| compound | space group | theory | formation energy [eV/atom] |
|---|---|---|---|
| TaWMoAs3 | R3, no. 146 | r²SCAN+D3(BJ)-ATM | -0.28 |
| BaSrCu2Zn2 | P-3m1, no. 164 | WC | -0.06 |